r2SCAN with a full core hole predicts that an O atom (of a hydroxyl; neighbours Zn at 2.00 Å (which has 4 O), Zn at 2.11 Å (4 O), Zn at 2.14 Å (4 O); H at 0.972 Å; 0.97 Å from the defect) at interstitial H (charge +1; as a hydroxyl; nearest metals Zn at 2.4 Å, Zn at 2.5 Å, Zn at 2.5 Å, Zn at 2.6 Å and Zn at 2.6 Å) in amorphous Ga-Zn mixed oxide with a molar Ga-to-Zn ratio of 1:5 (remark: such values missed their lab check; a learned potential made the glass) has a shift of the onset of the O K-edge absorption (relative to the same atom without the defect) of 1.45 eV and a shift of the centroid of the O K-edge absorption (relative to the same atom without the defect) of 0.77 eV.
ωB97X-D3(BJ) gives an intermediate of the gas-phase ligand exchange Ir(Me-amd)(CO)2 + Si2H6 → IrH(CO)2 + CH3NC(CH3)N(CH3)SiH2SiH3 (singlet, whose only reacting bonds are the old Ir-N and the new Ir-H; Me-amd: N,N'-dimethylacetamidinate) a Ir-N distance (bond that the reaction breaks) of 2.10 Å, a Ir-N Mayer bond order (bond that the reaction breaks) of 0.84, a Si-H distance (bond that the reaction breaks) of 2.78 Å, a Si-H Mayer bond order (bond that the reaction breaks) of 0.06, a Ir-H distance (bond that the reaction forms) of 1.60 Å and a Ir-H Mayer bond order (bond that the reaction forms) of 0.85.
RPBE//r2SCAN+rVV10 gives the reaction Sr* + 2 F* + 2 SiBr4(g) → Sr vacancy + SrBr2(g) + 2 SiFBr3(g) at a top Sr atom (originally bonded to 7 F) on (111) SrF2 (surface unit cell of 1.29 nm²) (remark: r2SCAN+rVV10 missed its lab check on which materials etch) an overall reaction energy per atom removed of 3.50 eV.
HSE06 at r2SCAN's lattice gives an oxygen–oxygen defect pair (O_i–O_i) in cubic Y2O3 (charge -2, C1 symmetry, local vibrational mode: the highest of 4, mainly a stretch of O-O) (remark: its lab check passed, but had no case like this) a harmonic wavenumber of 983 cm-1.
RPBE//rev-vdW-DF2 gives dissociation of adsorbed SiFCH3 into SiCH3* and F* on Si-terminated Mo5Si3(110) an activation barrier from the adsorbed reactant of 0.83 eV.
r2SCAN+rVV10 predicts that the band of the bend of CH bonded to two C and Ru (mixed with the C-C stretch of CH bonded to two C and Ru; the 3rd highest in wavenumber of 5 such; 3 modes per cell) at the reacting site after the step Si-H* + Ru(EtCp)(dmpd) → Si-Ru(EtCp)* + Hdmpd (dmpd = 2,4-dimethylpentadienyl) on Si(100)-(2×1):H with one H bonded to each Si of every dimer (1.2 nm² supercell) (remark: the product may have lower forms) has a harmonic wavenumber (intensity-weighted mean) of 1039 cm-1 and a harmonic wavenumber with D in place of H of 844 cm-1.
r2SCAN+rVV10 gives rock salt GaN with Mg on 25% of the cation sites and Ge on 25% of the cation sites (stress-free, one quasi-random Ga24Mg12Ge12N48 cell) a volume per cation site of 18.82 Å³.
DD-PBE0 on HSE06 geometries gives N on C's site next to Sn on C's site in C [Fd-3m] (charge 0, spin 1/2, about Cs symmetry, nucleus: C with 4 C at 1.53 to 1.55 Å, 2.34 Å from the atom with the most spin, mean of 2 alike) an isotropic ¹³C hyperfine coupling a of 40.5 MHz, an axial ¹³C hyperfine coupling b (A∥ = a + 2b) of 3.61 MHz and a net spin on the atom (in its Voronoi cell) of 0.034 electrons.
r2SCAN+rVV10//rev-vdW-DF2 gives the reaction IrCp(CO)2* → Ir(CO)2* + (Cp)* on Ir(111) precovered with 5.6 NH per nm² (1.61 nm² surface supercell) (remark: the same calculation in rev-vdW-DF2 missed its lab check on clean surfaces' barriers; the layer has a lower arrangement that the search missed; the barrier may be too high, as the path starts above the reactants' lowest state; counts from the reactant's rearranged layer; the top may be too high, as its layer is in a higher form than the reactant's; the search may have missed a lower arrangement of the layer; no saddle was found on the path; it binds differently on the clean surface) an energy of the proposed path's top less that on the clean surface, both relative to the gas of 3.68 eV.
r2SCAN+rVV10 with HSE06 band edges predicts that interstitial N in galena (PbS) [Fm-3m] (remark: a lower state may be missing; a further charge may be stable; this method missed its lab check) has a highest stable charge of 0.00 e and a lowest stable charge of -1 e.
r2SCAN ΔSCF on HSE06 geometries gives a Zn atom (bonded to 3 O at 1.94 to 2.05 Å and 1 N at 2.21 Å; bonded to the added N; 0.3 Å into the amorphous InGaZn4O7 from the interface) at an O vacancy with 2 N in place of 2 O beside it (charge +5; spin moment 1 μB; 0.9 Å into the amorphous Al2O3 from the interface) in a stack of amorphous Al2O3 on an amorphous InGaZn4O7 substrate (remark: atoms' shifts narrowly missed their lab check; one small model of the interface; the mean of any spin-split line; includes a wider rearrangement of the stack; atoms move off their sites) a core-level Zn 2p binding-energy shift (relative to the same atom without the defect) of 1.38 eV.
r2SCAN on r2SCAN+rVV10 geometries predicts that a free-standing (001) film of 3 cation layers cut from polar orthorhombic (Pca21) Hf0.5Zr0.5O2 (polar axis c, Hf and Zr in alternate planes, with 2 H2O taken up on each face and 1 × (H⁺ taken off on the positive face and H⁺ added on the negative face) per 26 Å² cell) (remark: not checked against measurements; the bare film is only metastable) has an energy change from the bare film (per cell, taking up H2O, negative if favorable) of -8.331 eV.
PBE0-D3(BJ)//ωB97X-D3(BJ) gives the gas-phase dissociative electron attachment e⁻ + Y(NH2)(OEt)2 → Y(OEt)2⁻ + NH2 (remark: not checked against measurements) a thermochemical threshold energy at 0 K of 3.16 eV.
r2SCAN+rVV10 on rev-vdW-DF2 geometries gives an ordered monolayer of the amine C6H7N (R-NH2 → RNH2*, R = phenyl) on bare Ti(0001) (3.85 molecules per nm², 2 per cell) (remark: this kind of calculation missed its lab check; r2SCAN+rVV10's magnetism here may be an artefact; such changes were mostly too negative; not every molecule is bonded to the surface; a ring has leant over, and binds through its carbons; without spin, though the layer may be magnetic) a change in work function on coating of -1.59 eV.
r2SCAN with semicore states gives an In atom (bonded to 5 O at 2.06 to 2.31 Å) in amorphous In-Ga-Zn-O (In:Ga:Zn = 1:1:4) (quenched, defect-free, sample ID 5) (remark: such values missed their lab check, which had only other elements; a learned potential made the glass) a quadrupole coupling C_Q of ¹¹⁵In of -301 MHz.
r2SCAN+rVV10 predicts that an iodine dopant on a selenium site (I_Se) in 2H-MoSe2 (remark: the spin is unsure) has a unpaired electrons (charge +1) of 0.0, a unpaired electrons (charge 0) of 1, a unpaired electrons (charge -1) of 2, a local moment on the I atom (charge 0, in its PAW sphere) of 0.04 μB and a local moment on the I atom (charge -1, in its PAW sphere) of 0.07 μB.
r2SCAN on HSE06 geometries gives a vacancy–hafnium defect pair (Vac_Ge–Hf_Ge) in quartz-type GeO2 (charge -1, spin 1/2, about C1 symmetry, nucleus: O with 1 O at 1.31 Å and 1 Ge at 1.85 Å, 1.31 Å from the atom with the most spin) a quadrupole coupling eQVzz/h of ¹⁷O of -12.9 MHz and a net spin on the atom (in its Voronoi cell) of 0.315 electrons.
rev-vdW-DF2 predicts that a 4-atom Nb cluster on bare monoclinic HfO2(-111) (lowest form found, unreacted with the surface) (remark: the same calculation in r2SCAN+rVV10 missed its lab check) has an energy per atom relative to the bulk metal of 2.08 eV and an energy to split into adsorbed clusters of 2 and 2 atoms of 3.07 eV.
r2SCAN+rVV10 predicts that Mg/anatase TiO2(101) (single adatom, bare surface) has a distance to the nearest O atom (at the easiest hop's saddle) of 1.94 Å, a height above the clean surface's outermost atom (at the easiest hop's saddle) of 1.18 Å, a Bader charge (at the easiest hop's saddle) of 1.07 e and a magnitude of its Hirshfeld spin moment (at the easiest hop's saddle) of 0.71 μB.
LAK on r2SCAN geometries gives an In atom (bonded to 6 O; 3.67 Å from the defect) at interstitial H (charge +1; as a hydroxyl; nearest metals Ga at 2.4 Å, In at 2.6 Å, Ga at 2.7 Å, Ga at 2.9 Å and Ga at 3.0 Å) in amorphous In-Ga mixed oxide with a molar In-to-Ga ratio of 1:5 (remark: such values missed their lab check, which had only other elements; a learned potential made the glass) a quadrupole coupling C_Q of ¹¹⁵In of 245 MHz.
binary-encounter-Bethe (BEB) theory on G0W0 levels//ωB97X-D3(BJ) predicts that gaseous CFClBr (name: bromochlorofluoromethyl radical) (remark: not checked against measurements) has an electron-impact ionization rate coefficient (Maxwellian electrons, kT = 2 eV) of 2.1e-16 m³/s, an electron-impact ionization rate coefficient (Maxwellian electrons, kT = 3 eV) of 1.8e-15 m³/s, an electron-impact ionization rate coefficient (Maxwellian electrons, kT = 5 eV) of 1.2e-14 m³/s and an electron-impact ionization rate coefficient (Maxwellian electrons, kT = 10 eV) of 6.7e-14 m³/s.
PBEsol on HSE06 geometries gives Re on Si's site in β-Si3N4 [P63/m] (charge +2, spin 1/2, about Cs symmetry, nucleus: Si with 4 N at 1.71 to 1.77 Å, 3.05 Å from the atom with the most spin) a net spin on the atom (in its Voronoi cell) of 0.013 electrons.
HSE gives a titanium–silicon defect pair (Ti_Al–Si_Al) in AlN (aluminum nitride) (charge +1, spin 1/2, about C1 symmetry, nucleus: Si with 4 N at 1.75 to 1.78 Å, part of the defect, 3.19 Å from the atom with the most spin) (remark: the isotropic part lacks core polarization) a principal ²⁹Si hyperfine value (smallest in size) of -18.4 MHz, a principal ²⁹Si hyperfine value (middle in size) of -19.1 MHz and a principal ²⁹Si hyperfine value (largest in size) of -22.4 MHz.
GGA-PBEsol gives the band of the scissor of CH2 bonded to C and Zn (one mode per cell) at the reacting site after the step O-SiMe3* + ZnEt2 → O-ZnEt* + SiMe3Et (earlier: SiMe3(NMe2) binds at O-H and loses NMe2 as HNMe2) on α-cristobalite SiO2(101) with 4.9 single silanols per nm² (1.6 nm² cell) (remark: not checked against measurements; the product may have lower forms) an infrared intensity (per cell, field normal to the surface) of 5.0 km/mol.
r²SCAN predicts that Mg on Al's site next to Si on Al's site in α-Al2O3 [R-3c] (charge 0) (remark: such values missed their lab check) has an initial-state O 1s binding-energy shift from the perfect crystal (mean over 3 atoms 1.5 Å from the defect's centre) of 0.14 eV, an initial-state O 1s binding-energy shift from the perfect crystal (mean over 3 atoms 2.7 Å from the defect's centre, the lower in value of 2 sorts there) of -0.61 eV, an initial-state O 1s binding-energy shift from the perfect crystal (mean over 3 atoms 2.7 Å from the defect's centre, the higher in value of 2 sorts there) of 0.49 eV and an initial-state O 1s binding-energy shift from the perfect crystal (mean over 2 atoms 4.6 Å from the defect's centre) of -0.18 eV.
transition-state theory on RPBE with PBEsol's prefactor predicts that a single tin adatom at an A-type step, with its square microfacet, on Ru(0001) (remark: the same calculation in r2SCAN+rVV10 missed its lab check on barriers) has a rate per path of descending the step by a hop (25 °C) of 6.5e+07 s⁻¹, a rate per path of descending the step by a hop (100 °C) of 4.6e+08 s⁻¹, a rate per path of descending the step by a hop (250 °C) of 4.3e+09 s⁻¹ and a rate per path of descending the step by a hop (400 °C) of 1.5e+10 s⁻¹.
r²SCAN gives the S-for-Mo substitution at the coincidence interface of Ru(0001) on tetragonal MoSi2(110) (one solute atom per 1.24 nm², with Ru strained 1.6% and 1.3% to fit a 7:19 surface-cell match at 4.2° rotation) (remark: this method missed its lab check; an idealized interface, with no sites tried inside the Ru; the conductor would break within itself first) a Rice-Wang change in the work of separation per solute atom (negative if embrittling) (solute on the MoSi2 fracture surface) of -3.22 eV and a change in the work of separation per area (solute on the MoSi2 fracture surface) of -0.42 J/m².
HSE gives OH-decorated Si dangling bond with three Si back-bonds near the Al2O3/Si(001) interface (0.6 Å deep in Si, interface 2, bottom Si(001)/Al2O3 interface) (remark: one site in one model; the site was built around H, so may be tight; a lower structure may be missing; its depth differs with its charge; not checked against measurements) a binding energy (positive if bound) relative to a free OH radical (charge 0 before and after) of 4.82 eV, a binding energy (positive if bound) relative to a free OH radical (Fermi level at the VBM of Si) of 4.80 eV, a binding energy (positive if bound) relative to a free OH radical (Fermi level at mid-gap of Si) of 4.82 eV and a binding energy (positive if bound) relative to a free OH radical (Fermi level at the CBM of Si) of 4.46 eV.
optB86b-vdW on r2SCAN geometries predicts that dissolved Re in W2C [P-31m] (rich limits set by the pure elements or spontaneous vacancies, ignoring other compounds) (remark: the same calculation in r2SCAN missed its lab check) has an equilibrium activation energy of diffusion by W vacancies, from its most stable site (W-rich) of 4.16 eV and an equilibrium activation energy of diffusion by W vacancies, from its most stable site (C-rich) of 4.08 eV.
rev-vdW-DF2 predicts that solid Ir(C8H13O3)3 (C8H13O3 has SMILES CC([O-])=CC(=O)OC(C)(C)C) (hypothetical molecular crystal isostructural with its iron counterpart, space group P21/c, 4 formula units per primitive cell) has a density of 1.675 g/cm³ and a lattice constant along the unique axis of 16.114 Å.
HSE06 on r2SCAN+rVV10 geometries predicts that cation-codoped polar orthorhombic Hf0.5Zr0.5O2 containing Y (6.25% of cation sites) and Ta (6.25% of cation sites) (Hf14Zr14Y2Ta2O64 SQS (one configuration), (001) film strained biaxially by -2%, collective polarization reversal, anions crossing the cation planes, Pbcm-mediated) has a calculated band gap (at the transition state) of 5.18 eV.
HSE gives a Si vacancy with added 3 H near the interface of pseudomorphic Si0.75Ge0.25 on Si(001) (depth in Si = 3.4 Å, relative to interface 1) (remark: one site in one model; one charge is only metastable; this method missed its lab check) a transition level above valence band of Si0.75Ge0.25 (+1/0) of -0.08 eV.